DFT results

diamond cubic Si in Fd-3m, B on Si's site next to Te on Si's site, charge +1, C3v symmetry by PBEsol at r2SCAN's lattice → average B–Si bond length (3 bonds of the defect B, 64-site supercell, single k-point) 2.078 angstrom
hydroxylated α-Al2O3(0001) termination with 15.3 μ-OH/nm², C atom (in C10H14IrO4; bonded to O and 2 C; C-O 1.25 Å, C-C 1.42 to 1.51 Å; one of 2 alike) of the adsorbed product of the step O-H* + Ir(acac)3 → O-Ir(acac)2* + Hacac, at a coverage of 0.73/nm² by r2SCAN on r2SCAN+rVV10 geometries (remark: the product may have lower forms) → ground-state q_Bader(C) 0.88 e, final-state Bader charge of C, including the core-hole charge -0.30 e, Bader electrons gained by the adsorbate upon core-hole creation (overestimates the charge transfer) 0.20, initial-state ΔBE(C 1s) range across like atoms (max − min) 0.18 eV
three-step thermal ALD of ruthenium on the Ru(10-15) surface with a Ru(C6H6)(1,3-CHD)–O2–H2 pulse sequence, doses: 10 Pa for 2 s then 100 Pa for 10 s then 100 Pa for 10 s, with 5 s purges, chd: 1,3-cyclohexadiene by a mean-field microkinetic model on optB88-vdW//rev-vdW-DF2 (worse than guessing on published processes) (remark: this model missed its lab check; every site acts as a step edge in the model; the precursor already loosens a ligand as it lands; the model has no sink for the precursor's carbon, so any that stays limits growth; no sign that the precursor is stable; the window has gaps; near this end, growth that counts as self-limited may still rise with the dose) → top of the ALD temperature window over a 50 to 400 °C sweep 400 °C
isolated neutral Ge–Ba atom pair, ΔE = E_pair − ΣE_atom, lowest electronic state identified by scalar-relativistic ωB97M-V (remark: not checked against measurements) → two-body interaction energy at 2.2 Å separation 0.706 eV, two-body interaction energy at 2.4 Å separation -0.242 eV, two-body interaction energy at 2.6 Å separation -0.772 eV
amorphous SiO2 with 4.1 OH per 100 Å² of surface, reaction C6H4N3* + H* → benzotriazole at a full inhibitor layer of benzotriazole (bound by benzotriazole + OH* → C6H4N3* + H2O; 2.1 per nm²), 1.45 nm² supercell by transition-state theory on r2SCAN+rVV10 (remark: this method missed its lab check on layers' densities and losses; one patch of a glass that a learned potential made; the slab has a lower form) → Ea for desorption of the gaseous product (Arrhenius, 250 °C) 0.80 eV, log10 of the product desorption prefactor in s⁻¹ (250 °C) 17.2, decadic logarithm of the rate constant for release of the gaseous product from the surface in s⁻¹ at 250 °C 9.4
Pca2_1 ZrO2:(Y,Ti) with 6.25% Y and 3.12% Ti on the cation sublattice and 1.56% charge-compensating V_O on the O sublattice, 0 GPa, one Zr29Y2TiO63 quasirandom supercell, spatially uniform +P to −P switching, cross-plane oxygen motion through Pbcm by r²SCAN (remark: not checked against measurements) → polarization switching barrier 132.6 meV per formula unit, ΔE(reversed − initial), same dopant site occupancy 5.2 meV per formula unit, spontaneous polarisation along c, taken as half the switched charge 68.5 μC/cm2
the aqueous oxidation of the Si-Si bond of Si(OH)3-SiH3 (a cluster model of silicon) by H2O2 with HF, 3 further explicit waters, etchant at 1 mol/L, its parts already together, multistep oxidation by ωB97M-V/SMD//B3LYP-D4 (remark: this method missed its lab check) → electronic energy ΔE of the prereaction complex referenced to the free reactants -44.7 kJ/mol, electronic energy of TS1 (Si–O bond formation and H transfer) relative to the separated reactants 7.4 kJ/mol, E_elec rel. to isolated reactants (INT, adduct) 5.8 kJ/mol, electronic energy of the second transition state relative to the separated reactants (Si-O forms, Si-Si breaks, O-O breaks and 2 H transfers) 41.6 kJ/mol, electronic energy of the post-reactive complex measured from the reactants at infinite separation -599.8 kJ/mol
amorphous In-Ga oxide (In:Ga = 1:5), Ga atom (bonded to 4 O; 3.72 Å from the defect) at interstitial H (charge -1; as a hydroxyl; nearest metals Ga at 2.5 Å, Ga at 2.5 Å, Ga at 2.7 Å, Ga at 3.0 Å and Ga at 3.1 Å) by r²SCAN (remark: not checked against measurements; a learned potential made the glass; metals trap two of the electrons, and in HSE06 such forms are almost never as stable as charge +1; includes a lasting rearrangement of the glass; without the cell's charged background, about 0.2 eV higher per unit of positive charge; with the core hole its sign may differ) → Ga 1s XPS binding energy shift (initial-state approximation) referenced to the mean of all Ga sites in the defect-free film 0.07 eV, initial-state contribution to the Ga 1s binding energy shift, referenced to the same atom with no defect present -0.28 eV
InGaZnO4 (amorphous), Ga atom (neighbours O at 1.81, 1.84 and 1.88 Å; H at 1.59 Å; nearest metal Ga at 2.81 Å; 1.59 Å from the defect) at interstitial H (charge -1; as H on metal; nearest metals Ga at 1.6 Å, Ga at 2.1 Å, Zn at 3.3 Å, In at 3.3 Å and Ga at 3.3 Å) by r²SCAN (remark: not checked against measurements; a learned potential made the glass; usually not the lowest form at this charge; without the cell's charged background, about 0.2 eV higher per unit of positive charge; with the core hole its sign may differ) → Ga 1s XPS binding energy shift (initial-state approximation) referenced to the mean of all Ga sites in the defect-free film -0.28 eV, initial-state contribution to the Ga 1s binding energy shift, referenced to the same atom with no defect present -0.10 eV
amorphous In-Ga-Zn-O (In:Ga:Zn = 1:1:4), O atom (bonded to 2 In and 1 Ga; 3.33 Å from the defect) at interstitial H (charge -1; as a hydroxyl; nearest metals Zn at 2.3 Å, In at 2.6 Å, Ga at 2.7 Å, In at 2.8 Å and Ga at 2.8 Å) by HSE06 on r2SCAN geometries (remark: such values missed their lab check; a learned potential made the glass; it may ionize in a larger cell; metals trap two of the electrons, and in HSE06 such forms are almost never as stable as charge +1) → ¹⁷O quadrupolar coupling constant C_Q 3.34 MHz
gaseous SbCl2I, name: dichloroiodoantimony by CCSD(T)//ωB97X-D3(BJ) (remark: not checked against measurements; probably a little low, as the bonds to iodine come out too short) → vertical electron affinity EA_v 0.57 eV, anion VDE 3.57 eV
beta-silicon nitride in P6_3/m, no. 176, nitrogen-site arsenic (As_N), charge -3, spin 1/2, on the N site with 3 Si at a mean 1.74 Å, about C1 symmetry, nucleus: Si with 3 N at 1.80 to 1.98 Å and 1 As at 2.28 Å, 2.28 Å from the atom with the most spin by DD-PBE0 on HSE06 geometries (remark: this charge is never the stable one) → Voronoi spin population of the atom 0.110 electrons
isolated neutral V–Y atom pair, ΔE = E_pair − ΣE_atom, lowest electronic state identified by scalar-relativistic CCSD(T) (remark: not checked against measurements) → two-body interaction energy at 0.8 Å separation 309.4 eV, two-body interaction energy at 0.9 Å separation 186.8 eV, two-body interaction energy at 1 Å separation 117.5 eV, two-body interaction energy at 1.1 Å separation 73.60 eV, two-body interaction energy at 1.2 Å separation 46.01 eV, two-body interaction energy at 1.3 Å separation 28.49 eV
a rearranged form of bare C54-TiSi2(001), after adsorbing 15.3 Cl per nm², 1.57 nm² cell by r2SCAN+rVV10 (remark: a rebuilt layer, which a real surface needn't reach) → mean net atomic charge (Bader) before modification, surface Ti that gains 1 added Cl neighbours 1.26 e, post-modification mean Bader charge of surface Ti bound to 1 added Cl 1.34 e, dbb(Ti–Si), mean over intact back bonds, before modification, surface Ti bonded to 1 added Cl 2.680 angstrom, mean bond distance from surface Ti carrying 1 added Cl to its back-bonded Si neighbours, intact bonds, after modification 2.732 angstrom
amorphous In-Ga-Zn-O (In:Ga:Zn = 1:2:1), Zn atom (bonded to 4 O; 3.92 Å from the defect) at interstitial H (charge -1; as H on metal; nearest metals Zn at 1.5 Å, Ga at 2.1 Å, In at 3.3 Å, Zn at 3.4 Å and Ga at 3.5 Å) by HSE06 on r2SCAN geometries (remark: such values missed their lab check; a learned potential made the glass; usually not the lowest form at this charge; includes a lasting rearrangement of the glass) → ⁶⁷Zn C_Q 16.9 MHz
bimolecular gas-phase abstraction step CH3 + SiH3N(CH3)2 → CH4 + SiH3N(CH2)(CH3) by PW6B95-D3(BJ)//ωB97X-D3(BJ) (remark: the same calculation in ωB97M-V missed its lab check on activation energies) → enthalpy of activation at 298 K (doublet pathway, from separated reactants) 25.1 kJ/mol